Simulation summary

crystal	case	theory	mean distance from H to 6 O neighbours (for the defect's H, 70-site cell, one k-point) [Å]	net spin moment [μB]
A-type lanthanum oxide	substitutional Y on the La site adjacent to H in an interstitial position, Cs geometry, charge q = -1	r2SCAN	2.571	0